Simulation summary

interstitial C defect in the near-interface region of a SiO$_{2}$/4H-SiC(1$\bar{1}$00) stack, 1.0 Å deep in a-SiO$_{2}$ from interface 1, 1 C + 1 O bonded in charge state +2, 1 O bonded in charge state -2 by HSE06 (remark: one site in one model; one charge is only metastable; includes a wider rearrangement of the stack; its rebonding leaves an atom further out short of a bond; this method missed its lab check) -> trap energy E$_{T}$ − E$_{V}$ for the -1/-2 transition, with respect to the a-SiO$_{2}$ valence band 5.64 eV, CTL (-1/-2) depth below the a-SiO$_{2}$ CBM 1.83 eV